First-principles data

We ran PET-MAD-S 1.6+D3(BJ) (machine-learned potential) on ZrSnS4 [P2/m] and found that its Voigt–Reuss–Hill shear modulus is 21.67 GPa and its isotropic Young's modulus in the Voigt–Reuss–Hill (VRH) scheme is 53.98 GPa. We ran GGA-PBE on the cobalt nickel silicide CoNi₃Si₈ [C2/m, #12] (+1% uniaxial strain along [010]) and found that its N(E) within ~0.4 eV of EF is 0.196 states/eV per atom. We ran AM05 on LaZn2 [Imma] (+0.8% biaxial strain in the (001) plane) and found that its N(E) within ~0.2 eV of EF is 0.813 states/eV per atom. When Mn2AlO4 [Imma] is calculated with GGA-PBE, the heat of formation is -2.0 eV/atom. We ran TPSS on the lead niobium tin oxide Pb₂NbSnO₆ [I4/m, #87] (remark: doubtful: it includes the strain energy of another functional's geometry) and found that its heat of formation is -1.7 eV/atom. We ran GFN1-xTB (tight binding) on ordered Hf₀.₂₅Zr₀.₇₅S₂ [P4̄m2, #115] (at 6 GPa) and found that its V/N is 19 Å³ per atom. When Al3B2P2As3 [R3m] is calculated with MACE-MPA-0 (machine-learned potential), the K0 is 80 GPa. We ran r²SCAN on the sodium yttrium nickel silicide NaYNi₄Si₂ [P6̄m2, #187] and found that its N(E) within ~0.2 eV of EF is 0.574 states/eV per atom. When CsBaClI₂ [Pmmm, #47] is calculated with GGA-PBEsol, the D_calc is 3.807 g/cc, the average distance from each atom to its closest neighbor is 3.381 Å, the a-axis lattice constant is 4.780 Å, the b is 5.805 Å, the lattice parameter c is 8.793 Å and the average nearest-neighbor distance at the 2-coordinate Ba site is 2.903 Å. We ran GGA-PBEsol on TiNbSi2 [Cmmm] and found that its V/N is 15 Å³ per atom. When Hf2SSeTe2 [P3m1] (P3m1 order with 10% unlike pairs) is calculated with optB88-vdW, the N(E) within ~0.4 eV of EF is 0.210 states/eV per atom. When the hafnium vanadium selenide HfVSe₄ [P2/m, #10] (at 4 GPa) is calculated with GGA-PBE, the theoretical energy band gap is 0.0 eV.